an O vacancy holding one H in amorphous InGaZnO4 (cooled at 270 K/ps) (mean over sites) was studied in HSE06 + transition-state theory with r2SCAN prefactors (remark: a learned potential made the glass; not checked against measurements; in r2SCAN it would probably ionise first at some sites), where its log10 of the lowest-barrier hop's rate per second (charge +1, H moves among the metals, at 100 °C) equals -6.0, its log10 of the lowest-barrier hop's rate per second (charge +1, H moves among the metals, at 250 °C) equals -0.4 and its log10 of the lowest-barrier hop's rate per second (charge +1, H moves among the metals, at 400 °C) equals 2.7.